When rhombohedral CaAs2O6 (space group #146) is calculated with DFT-r2SCAN, the calculated least direct gap is 3.17 eV.